formula, space group, case, method, remark, result
interstitial O near the interfaces of the Si(001)/SiO₂/Hf₀.₅Zr₀.₅O₂ stack, -, "1.5 Å into the amorphous SiO2 from interface 3, the second interface of SiO2 with Hf0.5Zr0.5O2, bonded to 1 O + 1 Si at charge 0, bonded to 2 Si at charge -2, Fermi level at the VBM of Si, against O2 molecules", r2SCAN, one site in one model; not checked against measurements, defect formation energy E_f for q = 0 0.91 eV
the reaction RhH(PF3)4* → RhH(PF3)3* + PF3* on Rh(111) precovered with 5.7 NH per nm², -, 1.57 nm² cell, optB88-vdW//rev-vdW-DF2, the same calculation in rev-vdW-DF2 missed its lab check on clean surfaces' barriers; an adsorbed state may be short-lived, activation energy from the adsorbed reactant 0.14 eV
RuSi, Pm3̄m, "vacancy-assisted lithium migration, on Ru's site, paired with a vacancy of Ru", r2SCAN, not checked against measurements, binding energy of the solute–vacancy pair (positive values mean binding) 0.12 eV
"In₂S₃ bilayer (α-In₂Se₃ type) with the upper layer fourfold side down on the lower layer fourfold side up, sliding from AcBbA BcCaB to AcBbA CaAbC", -, "at +2% biaxial strain, sites lettered from the bottom, anions in capitals", optB86b-vdW, "not checked against measurements; a layer's own planes slip at some shifts, so it may keep its form only by symmetry; this method probably binds layers somewhat too strongly; a change to the β form may be easier than sliding", energy barrier for interlayer sliding 23.90 meV per unit cell; lateral sliding barrier divided by the in-plane cell area 1.760 meV/Å²
Cl transfer to the surface (SiHCl₃* → SiHCl₂* + Cl*) on the Si-terminated (112) slab of tetragonal WSi₂ with a preadsorbed Br layer of 6.4 atoms nm⁻², -, 1.24 nm² cell, rev-vdW-DF2, "this method missed its lab check on clean surfaces' barriers; the layer has a lower arrangement that the search missed; the barrier may be too high, as the path starts above the reactants' lowest state; the surface itself rearranges; the layer rearranges into a higher form than its reference, and a lower one may exist", "ETS − E(gas-phase reactant) 1.67 eV; transition-state energy relative to that on the clean surface, both referenced to the gas phase 1.54 eV"
HCHO* → CH₂* + O* on Ir(111) at a MeCp precoverage of 1.9 nm⁻², -, 1.61 nm² cell, optB88-vdW//rev-vdW-DF2, the same calculation in rev-vdW-DF2 missed its lab check on clean surfaces' barriers; any barrier to entering the layer is left out, ETS − E(gas-phase reactant) -0.01 eV
outward H diffusion step at the Ti₅Si₃(0001) surface terminated by Si and Ti, -, "the most weakly bound atom of an adsorbed layer of 10.4 H atoms/nm² (5 per cell), with the others left on the surface, from its most stable site 2.15 to 4.3 Å deep to that up to 2.15 Å deep, no tunneling", RPBE + harmonic transition-state theory on rescaled rev-vdW-DF2 geometries and vibrations, not checked against measurements, log₁₀ rate constant (s⁻¹) at 200 °C 9.1; log₁₀ rate constant (s⁻¹) at 300 °C 9.8; log₁₀ rate constant (s⁻¹) at 400 °C 10.2
reaction BC* → B* + C* on Al/Co-terminated CoAl(110), -, -, harmonic transition-state theory on rev-vdW-DF2, this method missed its lab check on barriers; the saddle has no imaginary mode on a rigid slab, "log10(k_rev/s⁻¹) at 300 °C, per site at unit coverages -0.3"
2H-AlN, -, "palladium dopant on an aluminum site, charge +2, spin 1/2, about Cs symmetry, nucleus: N with 3 Al at 1.96 Å and 1 Pd at 2.00 Å, 2.0 Å from the atom with the most spin", r2SCAN on HSE06 geometries, in a test radical the isotropic part was over 25% off the all-electron value, ¹⁴N isotropic hyperfine coupling constant 1.83 MHz; ¹⁴N anisotropic hyperfine constant b (A∥ = a + 2b) 2.06 MHz
B-Nb₂O₅, C2/c, potassium dopant on a niobium site, r2SCAN, -, μ_K in the PAW sphere at defect charge state q = +4 0.00 μB; μ_K in the PAW sphere at defect charge state q = +3 0.00 μB; μ_K in the PAW sphere at defect charge state q = -1 0.00 μB
reaction Ta((CH3)3CN)(N(CH3)2)3(NH2)* → Ta((CH3)3CN)(N(CH3)2)2(NH2)* + N(CH3)2* on N-terminated ε-TaN(10-11), -, -, RPBE//rev-vdW-DF2, this method puts whole depositions too far uphill, reaction energy with each species adsorbed separately -2.10 eV
4H-SiC, -, "iridium interstitial, 4H polytype, charge 0, spin 1/2, about C1 symmetry, nucleus: Si with 3 C at 1.81 to 2.03 Å and 1 Ir at 2.14 Å, 2.87 Å from the atom with the most spin", HSE06, the isotropic part lacks core polarization, ²⁹Si Fermi contact term -68.5 MHz; axial spin-dipolar term b of the ²⁹Si A-tensor (A∥ = a_iso + 2b) -4.05 MHz